Simulation summary

When Al4In3P4As3 (space group R3m) is calculated with HSE06, the calculated energy band gap is 1.4 eV.

We ran PBEsol on CdCa2AsSb (space group Cmc21) and found that its mean atomic volume is 27 Å³ per atom.

We ran r2SCAN on CdScPS (space group R3m) (on the lattice of CdInPS) and found that its Hill shear modulus is 13.95 GPa, its Young's modulus (Voigt–Reuss–Hill average) is 39.01 GPa, its elastic constant C11 is 83.87 GPa, its elastic constant C12 is 52.24 GPa and its elastic constant C13 is 50.42 GPa.

We ran r2SCAN on CaCsP (space group P4/nmm) and found that its E_f is -1.0 eV per atom.